First-principles data

r²SCAN+rVV10//rev-vdW-DF2 run on overall reaction WCl5(g) + (5/2) H2O(g) = W(s) + (5/4) O2(g) + 5 HCl(g) (remark: this method missed its lab check, putting depositions too far uphill) finished: reaction energy from total electronic energies = 6.97 eV, Gibbs free energy of reaction at 200 °C and 1 bar partial pressure of each gas = 4.87 eV, Gibbs free energy of reaction at 300 °C and 1 bar partial pressure of each gas = 4.54 eV, Gibbs free energy of reaction at 400 °C and 1 bar partial pressure of each gas = 4.20 eV
HISS run on V_O near the a-ZrO2/a-SiO2 interface, interface 2, depth 0.6 Å into a-ZrO2, CN(Si) = 1, CN(Zr) = 2, Fermi energy at the a-ZrO2 VBM, molecular O2 as reference (remark: one site in one model; a nearby site is lower; a lower state of another sort isn't counted; not checked against measurements) finished: E^f (q = +1) = 3.36 eV
transition-state theory on r²SCAN+rVV10 run on NH2/H-terminated AlN(10-10) (one NH2 per surface Al, one H per surface N), reaction N-AlMe2* + H → N-AlMe(CH2)* + H2 (hydrogen abstraction by a radical; following N-H* + AlMe3 → N-AlMe2* + CH4; the grafted Al is bonded to one N and one NH2 of the surface), periodic cell with a 0.93 nm² cross section (remark: not checked against measurements) finished: log10(k_f/s⁻¹) at 300 °C starting from the adsorbed pre-reaction complex = 11.5, log10(k_f/s⁻¹) at 400 °C starting from the adsorbed pre-reaction complex = 11.8
HSE06 on r²SCAN geometries run on amorphous Ga-Zn mixed oxide with a molar Ga-to-Zn ratio of 1:5, Zn atom (neighbours O at 1.79, 1.82 and 2.11 Å; nearest metal Zn at 3.02 Å; 2.32 Å from the defect) at an O vacancy (charge +2; the missing O was bonded to 5 Zn; nearest metals Zn at 2.3 Å, Zn at 2.3 Å, Zn at 2.4 Å, Zn at 2.6 Å and Zn at 2.7 Å) (remark: such values missed their lab check; a learned potential made the glass; includes a lasting rearrangement of the glass) finished: zinc-67 quadrupolar coupling C_Q = -57.6 MHz, quadrupolar asymmetry parameter η_Q = 0.74
r²SCAN run on amorphous InGaZnO_x (In/Ga/Zn molar ratio 3/2/1), In atom (bonded to 6 O; to 5 O without the defect; 2.92 Å from the defect) at an O vacancy holding two H (charge +2; as one H on metal and a hydroxyl; the missing O was bonded to 2 In, 1 Ga and 1 Zn; nearest metals Zn at 1.8 Å, Ga at 1.9 Å, In at 2.8 Å, In at 2.8 Å and In at 3.2 Å) (remark: such values missed their lab check, which had only other elements; a learned potential made the glass) finished: ¹¹⁵In NQCC (C_Q) = 180 MHz, quadrupolar asymmetry parameter η_Q = 0.85
HISS run on single oxygen vacancy flanked by 2 N that substitute for 2 O, near the interface of amorphous HfO2 on amorphous SiO2, distance from interface 1 into the amorphous HfO2: 0.3 Å (remark: one site in one model; includes a wider rearrangement of the stack; the same calculation in HSE06 missed its lab check) finished: thermodynamic transition level ε(0/-2) relative to the valence band maximum of amorphous HfO2 = 5.38 eV
LAK ΔSCF on r²SCAN geometries run on amorphous InGaZnO_x (In/Ga/Zn molar ratio 1/2/1), hydroxyl's O at interstitial H (charge -1; with two electrons trapped on metals) (remark: a learned potential made the glass; some sites may ionize in a larger cell; most sites include a lasting rearrangement of the glass; most sites are probably less stable than at charge +1) finished: dispersion (1 s.d.) of oxygen 1s core-level shifts among 33 sites = 0.59 eV
r²SCAN+rVV10//rev-vdW-DF2 run on HCHO adsorbed on Ru(0001) precovered with 1.3 cod per nm², 1.59 nm² cell, cod: 1,5-cyclooctadiene (remark: the same calculation in rev-vdW-DF2 missed its lab check on clean surfaces; the clean surface's cell may differ in width) finished: change in adsorption energy relative to the clean surface (positive = weaker binding) = -0.04 eV
PBEsol on HSE06 geometries run on zinc blende SiGe, Tc_Si, an ordered alloy, charge 0, spin 1/2, about D2d symmetry, nucleus: Tc with 4 Ge at 2.42 to 2.43 Å, part of the defect and with the most spin (remark: transition-metal guests' couplings missed their lab check; another electronic state than HSE06's; not a gapped ground state in this method; the orbital term is left out, and may be large) finished: A_iso(⁹⁹Tc) = -34.1 MHz, ⁹⁹Tc dipolar hyperfine constant b (A∥ = a + 2b) = 31.0 MHz
HSE run on interstitial oxygen near the interface between amorphous ZrO2 and the underlying amorphous Al2O3, interface 1, 2.7 Å into a-Al2O3, bonds to 1 Al + 1 O (q = +2) and to 2 Al + 1 Zr (q = -2) (remark: one site in one model; a metastable level; this method missed its lab check) finished: thermodynamic transition level ε(+2/+1) relative to the valence band maximum of amorphous ZrO2 = 1.57 eV, trap level (+2/+1) below E_C of a-ZrO2 = 3.50 eV, thermodynamic transition level ε(+2/+1) relative to the valence band maximum of amorphous Al2O3 = 1.52 eV, trap level (+2/+1) below E_C of a-Al2O3 = 3.91 eV, thermodynamic transition level ε(+1/0) relative to the valence band maximum of amorphous ZrO2 = 1.14 eV, trap level (+1/0) below E_C of a-ZrO2 = 3.92 eV
r²SCAN+rVV10 run on H-covered Co(0001) at a coverage of 28.5 H atoms/nm², starting from the clean surface, lateral cell area of 0.63 nm² (remark: a lower structure may exist) finished: initial mean Bader charge of surface Co later bonded to 1 added H = 0.02 e, ⟨q_Bader⟩ after modification, surface Co coordinated by 1 added H = 0.08 e, mean d(Co–Co) of intact back bonds, pre-modification, surface Co receiving 1 added H = 2.454 angstrom, average length of the unbroken Co–Co back bonds after surface modification, for surface Co atoms with 1 added H attached = 2.480 angstrom
HSE run on BN in F-43m, nearest-neighbor Vac_B–H_i pair, charge -1, spin 1/2, about Cs symmetry, nucleus: N with 3 B at 1.48 to 1.50 Å, 2.77 Å from the atom with the most spin, mean of 2 alike finished: smallest-magnitude principal value of the ¹⁴N hyperfine tensor = 4.92 MHz, principal component of A(¹⁴N) with the second-largest magnitude = 4.96 MHz, largest-magnitude principal component of the nitrogen-14 hyperfine interaction = 18.0 MHz, core spin-polarisation contribution to the ¹⁴N Fermi contact term = -4.08 MHz
PBE0-D3(BJ)//ωB97X-D3(BJ) run on the gas-phase dissociation La(NEtMe)2(OH) → La(NEtMe)2 + OH (remark: not checked against measurements) finished: energy required to break the bond at T = 0 K = 5.06 eV
r²SCAN run on Y at the coincidence interface of Mo(110) with Al-terminated α-Al2O3(0001), most stable interstitial site, one solute atom per 0.77 nm², matched at 11:4 surface cells, rotated by 7.1°, Al2O3 strained by 2.4% and -3.9% (remark: not checked against measurements; an idealized interface, with no sites tried inside the Al2O3; the cell's two interfaces act on each other across the thin layer) finished: segregation energy relative to a substitutional site in bulk Mo (negative = favorable segregation) = -2.30 eV
ωB97M-V/C-PCM//B3LYP-D4 run on aqueous reaction SiF3-N(SiH3)2 + HF2⁻ (Si–N scission, SiN_x cluster model), 4 additional explicit water molecules, 1 M etchant, associative mechanism (remark: this method missed its lab check) finished: relative Gibbs energy of the pre-reactive complex (25 °C, separated reactants as zero) = 28.3 kJ mol⁻¹, first transition-state free energy referenced to the reactants at infinite separation (silicon–fluorine bond formation, 25 °C) = 30.4 kJ mol⁻¹, Gibbs free energy at 25 °C of adduct intermediate Int1 referenced to the infinitely separated reactants = -23.9 kJ mol⁻¹, ΔG(TS2, Si–F formation + H transfer) vs. separated reactants at 25 °C = 5.3 kJ mol⁻¹, ΔG of the second intermediate vs. separated reactants (adduct, 25 °C) = -9.0 kJ mol⁻¹, Gibbs energy ΔG of transition state 3 (involving 2 hydrogen transfers) at 25 °C referenced to the reactants at infinite separation = 1.1 kJ mol⁻¹
r²SCAN+rVV10 run on H/Si(110) at a coverage of one H on every top-layer Si atom, etch step (*Si)(*SiH)2SiI + HI(g) → (*SiH)2SiI2 + *SiH (HI breaking the Si-Si back bond), periodic slab with a lateral area of 1.25 nm² finished: Si-I distance at the transition state (a bond that the reaction forms) = 3.23 Å, Si-H distance at the transition state (a bond that the reaction forms) = 2.32 Å, iodine–hydrogen separation in the transition state for the bond that breaks = 1.92 angstrom, scissile Si–Si bond length in the transition-state geometry = 2.99 angstrom, lower bound on the imaginary frequency of the transition state = 468 cm⁻¹